ordered MgBr0.5I1.5 (No. 6), +3% strain applied along the [010] axis by rVV10 -> lowest optical phonon frequency at Γ (imaginary shown as negative) 58.25 1/cm